DFT results

We ran r2SCAN+rVV10 on the reaction ZnEt* → Zn* + Et* (further dissociation; following ZnEt2 → ZnEt* + Et*; the grafted Zn is bonded to three Pt of the surface) on clean Pt(111) (1.07 nm² cell) (remark: its electronic state is in doubt) and found that its Bader atomic charge Q(Pt) of the reacting atom in the transition-state structure is -0.04 e, its Bader atomic charge Q(Zn) of the reacting atom in the transition-state structure is 0.71 e and its Bader atomic charge Q(C) of the reacting atom in the transition-state structure is -0.29 e.